Simulation summary

[DFT-r2SCAN] Ba2LuBiO6 (R-3): calculated bandgap = 2.24 eV
[DFT-HSE06] NaAgMnTe2 (Cm), at 1 GPa: calculated bandgap = 1.86 eV
[DFT-HSE06] RbFeF6 (R-3), on the lattice of KFeF6: calculated bandgap = 3.77 eV
[MGGAC] SiCP2 (P2_1): calculated bandgap = 0.00 eV
[EV93] Mg2NaAlSe4 (I-42m), on the lattice of Mg2AgAlSe4: calculated bandgap = 3.58 eV
[DFT-HSE06] MgCd4S3Te2 (R3m): calculated bandgap = 1.03 eV
[TPSSh] InGaAlSb3 (Cm) (remark: doubtful: the k-mesh, or the interpolation on it, may be too coarse): calculated bandgap = 0.93 eV
[rev-vdW-DF2+SOC] europium(III) oxybromide (P4/nmm), +2.4% uniaxial strain along [001]: calculated bandgap = 0.00 eV
[DFT-HSE06] Zr4PtCu (I422), +2% biaxial strain in the (100) plane: calculated bandgap = 0.00 eV
[DFT-HSE06] NaHg2InS4 (Cm): calculated bandgap = 1.36 eV
[DFT-HSE06] Rh2Zn3Pt3 (C222): calculated bandgap = 0.00 eV
[MVS] Ni2Ru3 (Immm): calculated bandgap = 0.00 eV
[mBEEF] Al7PSb6 (I-4m2): calculated bandgap = 1.34 eV
[TPSSh] Ba2Lu2O5 (Ima2): calculated bandgap = 3.40 eV
[mBEEF] Hf2FeCo6 (C2/m), +3% biaxial strain in the (010) plane: calculated bandgap = 0.00 eV
[HSE06+D3(BJ)] AgSbS16F6 (C2/c): calculated bandgap = 3.71 eV
[BEEF-vdW] beta-cesium lead tribromide, +2.4% biaxial strain in the (001) plane: calculated bandgap = 2.15 eV
[DFT-PBEsol] BaSn7P10 (P1): calculated bandgap = 0.56 eV
[r2SCANh] Pb5S2SeTe2 (I4mm), +3% biaxial strain in the (110) plane: calculated bandgap = 1.36 eV
[DFT-PBEsol] HfZr2CoNi2Al3 (Amm2), +2% biaxial strain in the (001) plane: calculated bandgap = 0.00 eV
[HISS] Mn2Li3Au3 (Pmmm) (remark: not the ground state): calculated bandgap = 0.00 eV
[DFT-PBEsol] CaNaAuGeS4 (C2), on the lattice of CaAgAuGeS4: calculated bandgap = 1.24 eV
[DFT-PBEsol] L12 FePt3, +0.8% biaxial strain in the (001) plane (remark: not the ground state): calculated bandgap = 0.00 eV
[DFT-PBEsol] Sc4In3Ge (Pmm2): calculated bandgap = 0.00 eV
[DFT-HSE06] La3LuIn4 (P4/mmm): calculated bandgap = 0.00 eV
[r2SCAN+rVV10] Fe10CoPd (C2/m): calculated bandgap = 0.00 eV
[DFT-HSE06] CdMgSTe (I-4m2), at 6 GPa: calculated bandgap = 0.00 eV
[DFT-HSE06] paratellurite (tellurium(IV) oxide), +1% uniaxial strain along [001]: calculated bandgap = 4.18 eV [experimental value: unstrained TeO2 (P41212): optical gap 3.5 eV]
[DFT-HSE06] Al7N3As3Sb (Imm2): calculated bandgap = 0.00 eV
[evGW0@r2SCAN] SrCF (C2/m): calculated bandgap = 6.65 eV
[DFT-PBEsol] Sc2MnS (Cmcm): calculated bandgap = 0.00 eV
[DFT-HSE06] moganite (silicon dioxide) (C2/c), +3% shear strain between [010] and [001]: calculated bandgap = 7.78 eV [experimental value: unstrained SiO2 (amorphous, fused silica): band gap 9.0 eV (298 K)]